Calculated properties

[r²SCAN] lead(II) zirconate (PbZrO₃) (space group Pbam, No. 55), Cd replacing Zr (remark: this charge state isn't settled): minimum Cd–O interatomic distance in charge state 0 = 2.20 Å, off-centre displacement of the Cd atom at charge 0 = 0.17 Å, minimum Cd–O interatomic distance in charge state -2 = 2.19 Å, off-centre displacement of the Cd atom at charge -2 = 0.12 Å